First-principles data

formula, case, theory, remark, result
amorphous Ga2O3, "72 Ga atoms, defect-free, quenched sample 7", r2SCAN meta-GGA, not checked against measurements; a learned potential made the glass, "mean initial-state Ga 1s binding-energy shift (of the 37 bonded to 4 O, relative to the mean of all) 0.09 eV; mean initial-state Ga 1s binding-energy shift (of the 29 bonded to 5 O, relative to the mean of all) -0.09 eV; mean initial-state Ga 1s binding-energy shift (of the 6 bonded to 6 O, relative to the mean of all) -0.10 eV"
amorphous phase of In-Ga-Zn-O with 1:2:1 cation stoichiometry, "36 Ga atoms, quenched structure 6, no defects", r2SCAN meta-GGA, not checked against measurements; a learned potential made the glass, "mean initial-state Ga 1s binding-energy shift (of the 30 bonded to 4 O, relative to the mean of all) 0.03 eV; mean initial-state Ga 1s binding-energy shift (of the 6 bonded to 5 O, relative to the mean of all) -0.13 eV"